DFT results

Task: estimate the r2SCAN+D3(BJ)-ATM result for RbV2S2O [P4/mmm].
Answer: D(E) averaged from about 0.4 eV below to about 0.4 eV above EF 0.294 states/eV per atom and largest atomic spin magnetic moment 1.708 μB

Q: What does HSE06 give for HgCdMgS3 [C222]?
A: The ΔEf is -0.83 eV per atom.